| Formula | Functional | log10 kf(200 °C) in s⁻¹ | log10 kf(300 °C) in s⁻¹ | log10 kf(400 °C) in s⁻¹ | log10 of the site-normalized backward rate constant in s⁻¹ at unit coverages, 300 °C | log10 of the reactive sticking probability at 300 °C |
|---|---|---|---|---|---|---|
| H-transfer step from adsorbed HCOOH to the Ru(0001) surface, HCOOH* → COOH* + H* | harmonic transition-state theory on RPBE//rev-vdW-DF2 | 7.4 | 8.2 | 8.8 | 3.1 | -6.9 |